DFT results

## CoCuLa2Mg4 in Amm2
r²SCAN results
electrons per atom (filled shells, La 5d): 2.9
band centre from the Fermi level (filled shells, La 5d): -1.65 eV
electrons per atom (filled shells, La 4f): 0.2
band centre from the Fermi level (filled shells, La 4f): -1.20 eV
electrons per atom (filled shells, Co 3d): 8.1
band centre from the Fermi level (filled shells, Co 3d): -1.51 eV